{"formula": "aqueous [Hg(NO3)(H2O)5]⁺", "case": "octahedral, singlet, ligand bound by 1 O; ligand, in any protonation state: nitrate", "xc": "ωB97M-V/SMD//B3LYP-D4 with no outer waters", "IAO-derived charge on the mercury atom [e]": 1.52, "total IAO charge on coordinated NO3 [e]": -0.87, "average intrinsic atomic orbital (IAO) charge per coordinated water molecule [e]": 0.07, "maximum hydrogen IAO charge [e]": 0.435}